Calculated properties

When AsPt [P6$_{3}$/mmc] is calculated with vdW-DF2, the volume per atom is 20.7 Å³/atom.

We ran PBEsol on HfSi$_{4}$Ta [Amm2] and found that its volume per atom is 15.3 Å³/atom.